Computed values

Task: estimate the r²SCAN result for the neutral Vac_Cu defect (next to 8 Al, 5 Cu and 1 Ni) in Al8Cu3Ni3Ir2 (space group P4mm, #99) (32-atom cell).
Answer: largest shift of a host atom 0.095 Å

Q: What does r²SCAN give for the neutral H_i defect in antifluorite Na2Se (24-atom cell)?
A: The largest shift of a host atom is 0.069 Å.

Task: estimate the r²SCAN result for the neutral O_i defect in CsF2 (space group I4/mmm, #139) (30-atom cell).
Answer: largest shift of a host atom 1.495 Å

Q: What does r²SCAN give for the neutral Cs_i defect in Cs2SiH6 (space group P-3m1, #164) (54-atom cell)?
A: The largest shift of a host atom is 1.140 Å.

Q: What does r²SCAN give for the neutral F_i defect in Si7CGe6 (space group R3, #146) (28-atom cell)?
A: The largest shift of a host atom is 0.752 Å.

Task: estimate the r²SCAN result for the neutral B_i defect in FeLaSi2 (space group P21/m, #11) (32-atom cell).
Answer: largest shift of a host atom 0.221 Å

Task: estimate the r²SCAN result for the neutral Vac_Al defect (next to 2 N) in Al2Ga6N5As3 (space group P1, #1) (32-atom cell).
Answer: largest shift of a host atom 1.240 Å

Task: estimate the r²SCAN result for a neutral Au interstitial in Sr2Au4InGa3 (space group P-4m2) (30-atom cell).
Answer: largest shift of a host atom 0.486 Å

Q: What does r²SCAN give for the neutral Ga_i defect in Ga2Ba3 (space group P4/mbm, #127) (30-atom cell)?
A: The largest shift of a host atom is 0.534 Å.

Q: What does r2SCAN+D3(BJ) give for the neutral Li_i defect in AlGaTeSe (space group P3m1, #156) (48-atom cell)?
A: The largest shift of a host atom is 0.120 Å.

Q: What does r²SCAN give for the neutral Sn_i defect in SnGe4O9 (space group C2, #5) (28-atom cell)?
A: The largest shift of a host atom is 0.929 Å.

Q: What does r²SCAN give for a neutral C interstitial in MgIn2Bi (space group P4/mmm) (32-atom cell)?
A: The largest shift of a host atom is 0.507 Å.

Task: estimate the r²SCAN result for the neutral Vac_Ta defect (site 5 of 8) in Mo5Ta11 (space group Pm, #6) (32-atom cell).
Answer: largest shift of a host atom 0.136 Å

Task: estimate the r²SCAN result for the neutral Vac_Nb defect (15-fold site) in Nb6CP2 (space group C2/m, #12) (27-atom cell).
Answer: largest shift of a host atom 0.176 Å

Task: estimate the r²SCAN result for a neutral As interstitial in Ga8P3As5 (space group P2) (32-atom cell).
Answer: largest shift of a host atom 1.233 Å

Q: What does r²SCAN give for the neutral O_i defect in SrTeO4 (space group I41/a, #88) (24-atom cell)?
A: The largest shift of a host atom is 1.233 Å.

Task: estimate the r²SCAN result for the neutral Sn_i defect in SnIn4Mg4 (space group I4/mmm, #139) (27-atom cell).
Answer: largest shift of a host atom 0.582 Å

Task: estimate the PBEsol result for the neutral B_i defect in SnZn5Y6 (space group Immm, #71) (24-atom cell).
Answer: largest shift of a host atom 0.240 Å

Q: What does r²SCAN give for a neutral Zn interstitial in ZnPo (space group F-43m) (32-atom cell)?
A: The largest shift of a host atom is 0.087 Å.

Q: What does r²SCAN give for the neutral O_i defect in GaAuAg2F6 (space group C2/m, #12) (30-atom cell)?
A: The largest shift of a host atom is 0.395 Å.

Q: What does r²SCAN give for the neutral Sc_i defect in ScMg2SbO6 (space group R3, #146) (40-atom cell)?
A: The largest shift of a host atom is 0.496 Å.

Task: estimate the r²SCAN result for the neutral C_i defect in Zr2HfScN4 (space group P2/m, #10) (32-atom cell).
Answer: largest shift of a host atom 1.393 Å

Q: What does PBEsol give for a neutral H interstitial in Si (space group Ia-3) (32-atom cell)?
A: The largest shift of a host atom is 0.143 Å.

Q: What does r²SCAN give for the neutral Ir_i defect in IrScBaO6 (space group P312, #149) (27-atom cell)?
A: The largest shift of a host atom is 0.272 Å.

Task: estimate the r²SCAN result for the neutral Vac_Ge defect (site 7 of 7) in Ge7Si5C2 (space group R3m, #160) (42-atom cell).
Answer: largest shift of a host atom 0.530 Å

Q: What does r²SCAN give for a neutral La interstitial in La2RuAgC (space group P4/mmm) (30-atom cell)?
A: The largest shift of a host atom is 0.825 Å.

Q: What does r²SCAN give for the neutral C_i defect in Zn8Hf3Sc (space group P3m1, #156) (36-atom cell)?
A: The largest shift of a host atom is 0.386 Å.

Q: What does r²SCAN give for the neutral F_i defect in TiHf2GeO8 (space group P2/m, #10) (24-atom cell)?
A: The largest shift of a host atom is 0.347 Å.

Task: estimate the r²SCAN result for the neutral C_i defect in RhNb8 (space group I4/mmm, #139) (27-atom cell).
Answer: largest shift of a host atom 0.450 Å

Task: estimate the PBEsol result for the neutral H_i defect in Cr4FeMgO8 (space group Imm2, #44) (28-atom cell).
Answer: largest shift of a host atom 0.702 Å

Task: estimate the r²SCAN result for the neutral Br_i defect in CdYCsBr6 (space group P312, #149) (27-atom cell).
Answer: largest shift of a host atom 1.122 Å

Q: What does r²SCAN give for the neutral H_i defect in Sn8La2Mg (space group P4/mmm, #123) (33-atom cell) (remark: doubtful: the cells may differ in a second way, such as a distortion that only some of them made, so their differences needn't come from the stated change)?
A: The largest shift of a host atom is 0.521 Å.